DFT results

Q: What does DFT-r2SCAN give for SrLa2Al2TiO9 (space group P3c1)?
A: The net magnetic moment μ is 0.00 μB/atom.

Task: estimate the DFT-r2SCAN result for LiHgZn<sub>3</sub>InS<sub>6</sub> (space group P1, #1).
Answer: net magnetic moment μ 0.00 μB/atom

Task: estimate the r2SCAN+rVV10 result for CsCl-type rubidium bromide (space group Pm-3m, #221).
Answer: net magnetic moment μ 0.00 μB/atom

Task: estimate the DFT-r2SCAN result for Pb2Zr4N3 (space group P-3m1).
Answer: net magnetic moment μ 0.00 μB/atom